Calculated properties

Crystal  Space group  System  Theory  Remark  Result
amorphous gallium zinc oxide with an atomic Ga:Zn ratio of 1:1  -  O atom (bonded to 1 Ga and 2 Zn; 3.27 Å from the defect) at an O vacancy (charge 0; the missing O was bonded to 2 Ga and 1 Zn; nearest metals Zn at 1.4 Å, Ga at 1.7 Å, Ga at 3.0 Å, Ga at 3.1 Å and Ga at 3.4 Å)  LAK on r²SCAN geometries  such values missed their lab check; a learned potential made the glass  quadrupole coupling C_Q of ¹⁷O 4.47 MHz
cubic GaAs  -  zirconium-for-gallium substitution, charge 0, spin 1/2, about D2 symmetry, nucleus: Ga with 4 As at 2.44 to 2.46 Å, 4.05 Å from the atom with the most spin, mean of 4 alike  PBEsol on HSE06 geometries  the isotropic part lacks core polarization  isotropic ⁶⁹Ga hyperfine coupling a 129 MHz; axial ⁶⁹Ga hyperfine coupling b (A∥ = a + 2b) 1.84 MHz
Ge–Se bond scission in GeH<sub>2</sub>(OH)-SeGeH<sub>3</sub>, a molecular model of GeSe, via acidic hydrolysis with H<sub>3</sub>O⁺ in water  -  3 additional explicit water molecules, 1 M etchant, associative pathway, not the lowest path found  r²SCAN-D4/SMD//B3LYP-D4  this method missed its lab check; a structure keeps a stray imaginary mode; probably too high, as the hydronium must stay beside the bond  Gibbs energy barrier at 25 °C (largest rise from the reactants or any minimum reached first) 93.4 kJ/mol
Si  Fd-3m  Ag on Si's site at the Frank partial of interstitial type, Burgers vector 1/3⟨111⟩, line along ⟨110⟩, fault plane (111), core structure: 5/7 ring, with every atom fourfold, one defect per 15.4 Å of line  DFT-r2SCAN  -  distance from Ag to its nearest atom (at the core, charge -1) 2.46 Å; Löwdin charge of Ag (at the core, charge -1) 0.66 e; distance of its best site from the core's centre (charge -1) 2.3 Å; excess Voronoi volume of its best site in the clean core (charge -1) 5.0 %
Ga1 P1  P6<sub>3</sub>mc  wurtzite, uniaxial tension along [0001], all other stress components relaxed  DFT-r2SCAN  -  true tensile stress (at 1% tensile strain) 1.81 GPa; true tensile stress (at 2.5% tensile strain) 4.47 GPa; true tensile stress (at 5% tensile strain) 8.42 GPa; true tensile stress (at 7.5% tensile strain) 11.8 GPa; true tensile stress (at 10% tensile strain) 14.4 GPa; true tensile stress (at 12.5% tensile strain) 15.9 GPa
amorphous indium zinc oxide with an atomic In:Zn ratio of 2:1  -  O atom (bonded to 3 In and 1 Zn; 3.68 Å from the defect) at an O vacancy holding one H (charge +1; as H on metal; the missing O was bonded to 4 In; nearest metals In at 2.1 Å, In at 2.2 Å, In at 2.4 Å, In at 2.8 Å and Zn at 3.7 Å)  HSE06 on r²SCAN geometries  such values missed their lab check; a learned potential made the glass; the structure isn't a minimum in HSE06  quadrupole coupling C_Q of ¹⁷O 1.29 MHz
a free-standing (112) film of 8 cation layers cut from tetragonal (P42/nmc) ZrO2  -  indexed on a 3.6 × 3.6 × 5.2 Å cell, with 3 HF taken up on each face per 37 Å² cell  r²SCAN+rVV10  not checked against measurements; the bare film is only metastable; it may have no barrier to the lower form; only metastable  energy change from the bare film (per HF taken up, negative if favorable) -2.201 eV
amorphous gallium zinc oxide with an atomic Ga:Zn ratio of 1:2  -  O atom (neighbours Ga at 1.86 Å (which has 4 O), Ga at 1.91 Å (3 O), Zn at 1.99 Å (4 O); 2.02 Å from the defect) at an O vacancy (charge 0; the missing O was bonded to 1 Ga and 3 Zn; nearest metals Ga at 1.4 Å, Zn at 2.0 Å, Zn at 2.4 Å, Zn at 2.5 Å and Ga at 3.4 Å)  DFT-r2SCAN  not checked against measurements; a learned potential made the glass; includes a lasting rearrangement of the glass; with the core hole its sign may differ  initial-state O 1s binding-energy shift (relative to its element's mean in the defect-free film) -0.21 eV; initial-state O 1s binding-energy shift (relative to the same atom without the defect) -0.95 eV
O vacancy with added H near the interface of orthorhombic Hf<sub>0.5</sub>Zr<sub>0.5</sub>O<sub>2</sub>(100) on amorphous SiO<sub>2</sub>  -  5.9 Å from interface 1, on the orthorhombic Hf<sub>0.5</sub>Zr<sub>0.5</sub>O<sub>2</sub> side  HISS  one site in one model; the passivant doesn't stay bonded at the defect; a nearby site is lower; a lower state of another sort isn't counted; its depth differs with its charge; not checked against measurements  binding energy (positive if bound) relative to a free H atom (Fermi level at the VBM of orthorhombic Hf0.5Zr0.5O2) 5.43 eV
Cl at the (11-24)[1-100] symmetric tilt grain boundary of hcp Ru  -  most favorable interstitial site, 1 solute per 0.65 nm² of boundary  DFT-r2SCAN  this method missed its lab check  segregation energy from a substitutional site in bulk Ru (negative if bound) -1.22 eV
ordered Ga<sub>0.125</sub>Al<sub>0.875</sub>N  Cm  bromine-for-nitrogen substitution, ordered alloy, Wyckoff position 4b coordinated by 3 Al and 1 Ga atoms at 1.90 Å on average  DFT-r2SCAN  -  distance from the Br atom to its nearest neighbour, Al (charge +2) 2.33 Å; displacement of the Br atom from the lattice site (charge +2) 0.10 Å; distance from the Br atom to its nearest neighbour, Al (charge +1) 2.32 Å; displacement of the Br atom from the lattice site (charge +1) 0.14 Å; distance from the Br atom to its nearest neighbour, Al (charge 0) 2.33 Å; displacement of the Br atom from the lattice site (charge 0) 0.20 Å
underdense amorphous InGaZnO<sub>4</sub> of density 4.75 g/cm³  -  O atom (bonded to 1 In, 1 Ga and 1 Zn; 3.30 Å from the defect) at two interstitial H from a split H2 (charge 0; as one H on metal and a hydroxyl; the metals nearest to either H are Zn at 1.9 Å, In at 1.9 Å, Ga at 2.4 Å, In at 2.5 Å and Zn at 3.2 Å)  DFT-r2SCAN  not checked against measurements; a learned potential made the glass; with the core hole its sign may differ  initial-state O 1s binding-energy shift (relative to its element's mean in the defect-free film) 0.18 eV; initial-state O 1s binding-energy shift (relative to the same atom without the defect) 0.07 eV